Simulation summary

Q: What does r2SCAN+U+rVV10 give for MnTiF$_{6}$·6H$_{2}$O (#148)?
A: The total magnetic moment per atom is 0.19 μ_B/atom.

Task: estimate the r2SCAN+rVV10 result for K$_{3}$LiNp$_{2}$Te$_{6}$ (#12).
Answer: occupied Te 5s band center relative to the valence band maximum -9.68 eV, 5p orbital population per Te atom (occupied states) 4.7 and occupied Te 5p band center relative to the valence band maximum -1.25 eV

Task: estimate the r²SCAN result for Sc$_{2}$ZrZn (#123).
Answer: volume dependence of the magnetic moment, ∂ln m/∂ln V 8.83 and bulk modulus 73.8 GPa

Q: What does r2SCAN+rVV10 give for AgZnGaTe$_{3}$ (#8)?
A: The B/G is 2.56, the longitudinal speed of sound is 3.59 km s⁻¹, the shear sound velocity is 1.82 km s⁻¹, the average sound speed v$_{avg}$ is 2.04 km s⁻¹, the Debye temp. is 196 K and the theoretical minimum κ$_{L}$ is 0.42 W/(m·K).